V5GeSi2 (I4/mcm), (111) surface by PBEsol -> surface formation energy 2.73 J m⁻²
B19 IrW, (011) facet by r2SCAN -> surface formation energy 3.08 J m⁻²
Y2Ni9Ga (Cmmm), (111) surface by r2SCAN -> surface formation energy 2.02 J m⁻²
tetragonal MnNi2 (I4_1/amd), (116) facet by r2SCAN -> surface formation energy 2.11 J m⁻²
hexagonal Au4LaZn6 (P-6m2), (30-31) facet by r2SCAN -> surface formation energy 1.05 J m⁻²
tetragonal CuGaSe4Zn2 (I-4), (110) facet by r2SCAN (remark: may be polar) -> surface formation energy 0.51 J m⁻²
tetragonal AgPt5Si (P4/mmm), (113) facet by PBEsol -> surface formation energy 1.78 J m⁻²
orthorhombic Cu4SeTe3 (Pmn2_1), (102) facet by r2SCAN -> surface formation energy 0.27 J m⁻²
Pb2HfZrO6 (Cm), (111) surface by r2SCAN -> surface formation energy 1.18 J m⁻²
hexagonal Ge3LaTi (P6_3/mmc), (0001) facet by r2SCAN -> surface formation energy 1.30 J m⁻²
trigonal SeSn3Te2 (P-3m1), (10-12) facet by r2SCAN+rVV10 -> surface formation energy 0.34 J m⁻²
Ga31SbO48 (P1), (11-1) surface by r2SCAN -> surface formation energy 1.26 J m⁻²
hexagonal GaGeLi (P6_3mc), (21-30) facet by r2SCAN -> surface formation energy 0.79 J m⁻²
orthorhombic MgO2Zn (Pna2_1), (120) facet by r2SCAN+rVV10 -> surface formation energy 1.45 J m⁻²
triclinic Ag8Hg16In7Se32Zr (P1), (01-1) facet by r2SCAN+rVV10 -> surface formation energy 0.41 J m⁻²
orthorhombic AsHgNaO4 (Cmcm), (110) facet by r2SCAN -> surface formation energy 0.44 J m⁻²